DFT results

amorphous SiO2 with 4.1 OH per nm², reaction O-H* + MoCl5 → O-MoCl4* + HCl at a full inhibitor layer of methanesulfonic acid (bound by MeSO3H + OH* → CH3SO3* + H2O; 3.4 per nm²), 1.45 nm² cell, gas at 10 Pa
functional: transition-state theory on r2SCAN+rVV10
remark: not checked against measurements; a higher saddle may lie on the way; one patch of a glass that a learned potential made; the slab has a lower form; with estimated vibrations
log10 of the net rate per site in s⁻¹ at 250 °C, ignoring competing reactions: -19.4
log10 of the net rate per site in s⁻¹ at 400 °C, ignoring competing reactions: -15.2
log10 of the net rate per site in s⁻¹ at 550 °C, ignoring competing reactions: -12.5

amorphous Si3N4 with 4.3 NH2 and 4.3 NH per nm², reaction N-H* + Mo(NtBu)2(NMe2)2 → N-Mo(NtBu)2(NMe2)* + HNMe2 (Mo(NtBu)2(NMe2)2 = bis(tert-butylimido)bis(dimethylamido)molybdenum), 2.33 nm² cell, gas at 10 Pa
functional: transition-state theory on rev-vdW-DF2//r2SCAN+rVV10
remark: this method missed its lab check on sticking probabilities; its edge-sharing tetrahedra may be unusually reactive; one patch of a glass that a learned potential made; the slab has a lower form
log10 of the net rate per site in s⁻¹ at 150 °C, ignoring competing reactions: -2.8
log10 of the net rate per site in s⁻¹ at 250 °C, ignoring competing reactions: -3.2
log10 of the net rate per site in s⁻¹ at 350 °C, ignoring competing reactions: -3.5
log10 of the net rate per site in s⁻¹ at 450 °C, ignoring competing reactions: -3.7